Calculated properties

1. BN (F-43m), C on N's site next to a vacancy of N, charge -1, spin 1/2, about Cs symmetry, nucleus: B with 3 N at 1.53 to 1.64 Å, 2.62 Å from the atom with the most spin, mean of 2 alike: DFT-HSE06 e²qQ/h for ¹¹B -0.69 MHz, electric field gradient asymmetry parameter 0.62, Voronoi spin population of the atom 0.165 electrons, s-projected spin magnetization within the atom's PAW sphere 0.023 electrons, N_p↑ − N_p↓ in the atom's PAW sphere 0.077 electrons